Formula	Symmetry	System	Theory	Remark	Result
MgZn3Ga2P2N8	P1	-	PET-OMAD-S+D3(BJ) (machine-learned potential)	-	polycrystalline shear wave velocity 4.230 km s⁻¹; θD from elastic constants 641.3 K
trirutile Ta2VO6	-	Sb_Ta defect, sublattice concentration 1/8	r2SCAN0	not the ground state	net spin magnetization integrated over the cell 10 μ_B; largest on-site spin moment 2.400 μ_B
(100)-oriented orthorhombic yttrium boride YB surface	Cmcm, orthorhombic	5.3 Å slab	HISS	-	computed bandgap energy 0.0 eV
tetragonal Fe-Ir-Zn compound FeIr2Zn	P4/mmm, tetragonal	Cd_Zn defect, sublattice concentration 1/8	MACE-MPA-0 (machine-learned potential)	-	substitution energy 0.9 eV
monoclinic bismuth monophosphide (BiP)	P2/m, monoclinic	V_Bi⁰ defect, 32 atoms per supercell	DFT-r2SCAN	-	largest displacement of a host atom 0.315 Å
(110)-oriented tetragonal germanium monophosphide surface	-	7.5 Å slab	BEEF-vdW	doubtful: it includes the strain energy of another functional's geometry	specific surface energy 0.6 J/m²
Sc5Si2As	Fmmm	neutral As vacancy, 32-atom cell, from the pure elements	PET-OMAD-S (machine-learned potential)	-	energy of formation 4.2 eV
Ti2WPd3Ge3	Amm2	neutral Ge vacancy (next to 6 Pd, 2 Ti and 1 W), 36-atom cell, from the pure elements	DFT-HSE06	doubtful: it includes the strain energy of another functional's geometry	energy of formation 1.6 eV
monoclinic distrontium divanadate (Sr2V2O7)	C2/m, monoclinic	(110) surface, 11.8 Å slab	DFT-HSE06	-	ionization potential (IP) 7.1 eV
(100)-oriented perovskite cadmium metastannate surface	-	11.2 Å slab	OFR2	doubtful: it includes the strain energy of another functional's geometry	specific surface energy 1.3 J/m²
hexagonal Ru-Rh compound Ru7Rh	P-6m2, hexagonal	Mn_Ru defect (site 4 of 4), 3.57% Mn-doped	DFT-r2SCAN	-	DOS near EF (about ±0.4 eV) 0.850 states/eV per atom; spin polarization near the Fermi level 1.77 %; net spin magnetization integrated over the cell 1.655 μ_B; largest on-site spin moment 3.265 μ_B
cubic calcium magnesium fluoride Ca3MgF8	Pm-3m, cubic	-	HLE16	-	mh* (harmonic average over directions) 2.557 m0